* Zr₂InGa in P4/mmm, #123: MS2 volume 20 Å³ per atom
* Ta₄ZnGeC₂ in P6̄m2, #187: r2SCAN meta-GGA volume 14 Å³ per atom
* Ta₂W₂Ti in P1̄, #2: r2SCAN meta-GGA volume 17 Å³ per atom
* BaAlGaPo4 in I222: TM volume 36 Å³ per atom
* YAg₃P in P4mm, #99: PET-MAD-S 1.6 (machine-learned potential) volume 20 Å³ per atom
* HfTi₃CN₃ in Pm3̄m, #221: HSE03 volume 10 Å³ per atom
* MnOsSi₄ in P4/mmm, #123: r2SCAN meta-GGA volume 14 Å³ per atom
* AlAsS₃Se in P1, #1: SevenNet-l3i5 (machine-learned potential) volume 26 Å³ per atom
* AcGaF6 in R-3m, at 8 GPa: PET-MAD-S 1.6+D3(BJ) (machine-learned potential) volume 12 Å³ per atom
* MoFeCoPb in F-43m: r2SCAN-L volume 15 Å³ per atom
* Sr₂MgZn in Cmmm, #65: r2SCAN meta-GGA volume 33 Å³ per atom
* Mg₂ScPd in F4̄3m, #216: r2SCAN meta-GGA volume 19 Å³ per atom